amorphous La0.5Si0.5O1.75 was studied in r²SCAN (remark: a learned potential made the glass), where its formation energy E_f equals -3.363 eV per atom.
amorphous Si62Y38 oxynitride with 5% N was studied in r²SCAN (remark: a learned potential made the glass), where its formation energy E_f equals -3.137 eV per atom.
Within r²SCAN, amorphous Si0.65Ta0.13Y0.12Al0.1O1.955 (remark: a learned potential made the glass) is found to have a formation energy E_f of -3.026 eV per atom.
amorphous SiScOxNy (Si:Sc = 92:8, O:N = 60:40) was studied in r²SCAN (remark: a learned potential made the glass), where its formation energy E_f equals -2.096 eV per atom.
Within r²SCAN, amorphous SiTiOxNy (Si:Ti = 93:7, O:N = 77:23) (remark: a learned potential made the glass) is found to have a formation energy E_f of -2.421 eV per atom.
amorphous Ga0.11Ge0.22Se0.67 was studied in r2SCAN+D3 (remark: a learned potential made the glass), where its formation energy E_f equals -0.275 eV per atom.
Within r²SCAN, amorphous SiMgOxNy (Si:Mg = 68:32, O:N = 82:18) (remark: a learned potential made the glass) is found to have a formation energy E_f of -2.539 eV per atom.
amorphous As0.49Se0.51 was studied in r2SCAN+D3 (remark: a learned potential made the glass), where its formation energy E_f equals -0.006 eV per atom.
amorphous SiAlScOxNy (Si:Al:Sc = 37:36:27, O:N = 75:25) was studied in r²SCAN (remark: a learned potential made the glass), where its formation energy E_f equals -2.680 eV per atom.
amorphous SiYOxNy (Si:Y = 90:10, O:N = 92:8) was studied in r²SCAN (remark: a learned potential made the glass), where its formation energy E_f equals -2.815 eV per atom.
Within r²SCAN, amorphous Mg63Si37 oxide (remark: a learned potential made the glass) is found to have a formation energy E_f of -2.920 eV per atom.
amorphous Al37Ta32Si31 oxide was studied in r²SCAN (remark: a learned potential made the glass), where its formation energy E_f equals -2.980 eV per atom.
Within r²SCAN, amorphous Si75Sr19Ti6 oxide (remark: a learned potential made the glass) is found to have a formation energy E_f of -3.005 eV per atom.
amorphous AlSiOxNy (Al:Si = 53:47, O:N = 77:23) was studied in r²SCAN (remark: a learned potential made the glass), where its formation energy E_f equals -2.525 eV per atom.
Within r²SCAN, amorphous SiLaOxNy (Si:La = 81:19, O:N = 82:18) (remark: a learned potential made the glass) is found to have a formation energy E_f of -2.685 eV per atom.
Within r2SCAN+D3, amorphous As21Ga13Te66 (remark: a learned potential made the glass) is found to have a formation energy E_f of -0.021 eV per atom.